Formula, Space group, System, Functional, Result
B3ON2F, "P212121, no. 19", -, HSE, calculated smallest direct gap 6.00 eV
CuInHfS3, "Cmcm, no. 63", "(010)-oriented surface, different surface termination", r2SCAN+rVV10, γ_surf 0.33 J m-2
HfNb3N6, "P21/m, no. 11", -, r²SCAN, magnetic moment per atom 0.00 μB/atom
Li2Al2SeS3, "C2, no. 5", -, HSE, calculated smallest direct gap 4.36 eV; calculated electronic band gap E_g with SOC included 4.33 eV
Nb5Ge4, "Pnma, no. 62", -, r²SCAN, volume 16.8 Å³/atom
Y2Mg2Si2Te, "P63/mmc, no. 194", -, r2SCAN+rVV10, magnetic moment per atom 0.00 μB/atom
cubic perovskite BaGeO3, "Pm-3m, no. 221", (211)-oriented surface, r2SCAN+rVV10, E_vac − E_VBM 6.01 eV
Sc3MgCu8, "P3m1, no. 156", (11-22)-oriented surface, r²SCAN, γ_surf 1.57 J m-2